DFT results

Task: estimate the r²SCAN result for the (100) Rb2CdFCl3 surface (Immm, no. 71) (11.1 Å thin film).
Answer: E_surf 0.3 J/m2

Task: estimate the GGA-PBEsol result for the neutral Va_Ta defect (next to 2 Pd and 12 Ta) in Ta3Pd2 (I4/mmm, no. 139) (supercell of 25 atoms).
Answer: density of states N(E) averaged over approximately E_F ± 0.4 eV 0.750 states/eV per atom

Task: estimate the DFT-LDA result for the (100) Si7C surface (I-42m, no. 121) (5.2 Å thin film).
Answer: electron affinity (EA) 4.4 eV

Task: estimate the GGA-PBEsol result for Ta substituting for La in LaAu5 (P6/mmm) (1 in 6).
Answer: substitution energy E_sub 4.7 eV

Q: What does rVV10 give for a freestanding sheet of ZrSSe (Pmn2_1, no. 31) (3-layer-thick film) (remark: doubtful)?
A: The E_vac − E_VBM is 5.9 eV.

Task: estimate the r2SCAN+rVV10 result for the (10-10) Ca3IrAl3Si2 surface (P-62m, no. 189) (17.8 Å thin film).
Answer: work function Φ 2.9 eV

Task: estimate the HSE result for the (001) NbVMo3 surface (Cmcm, no. 63) (8.8 Å thin film).
Answer: density of states N(E) averaged over approximately E_F ± 0.2 eV 0.549 states/eV per atom

Task: estimate the HSE12s result for the (010) VMo3 surface (Immm, no. 71) (10.9 Å thin film) (remark: doubtful: it includes the strain energy of another functional's geometry).
Answer: E_surf 3.3 J/m2

Q: What does GGA-PBEsol give for Fe6NiPtN2 (Fm-3m)?
A: The mixing energy relative to Fe3PtN and Fe3NiN in the Pm-3m structure is 3.995 meV/atom, the S-wave velocity of the polycrystalline material is 3.279 km s⁻¹ and the Debye temperature derived from elastic moduli is 495.4 K.

Q: What does HSE give for the (100) surface of Co3Ga2Ge2 (Immm) (7.8 Å film)?
A: The density of states N(E) averaged over approximately E_F ± 0.2 eV is 0.424 states/eV per atom.

Task: estimate the OFR2 result for the Rb_Ba defect in BaPtAuAs2 (Cmme, no. 67) (1 of 6 replaced).
Answer: density of states N(E) averaged over approximately E_F ± 0.4 eV 0.333 states/eV per atom

Q: What does HISS give for the (10-10) RhCo surface (P-3m1, no. 164) (11.3 Å thin film) (remark: doubtful: it includes the strain energy of another functional's geometry)?
A: The E_surf is 2.0 J/m2.

Q: What does vdW-DF2 give for Y substituting for Ru in Ru2B3 (P63/mmc) (25% Y)?
A: The density of states N(E) averaged over approximately E_F ± 0.4 eV is 0.324 states/eV per atom.

Task: estimate the r2SCAN+D3(BJ) result for TiSn2S6 (P-31m, no. 162) (remark: doubtful: the average over energy may be far from the value at the Fermi level itself, and can even change the other way).
Answer: density of states N(E) averaged over approximately E_F ± 0.4 eV 0.106 states/eV per atom

Task: estimate the HISS result for Tl2MnCl2Br4 (I4/mmm).
Answer: maximum atom-resolved spin moment 3.546 μB

Q: What does GGA-PBEsol give for ThIrBi (F-43m, no. 216)?
A: The bulk modulus B is 122 GPa.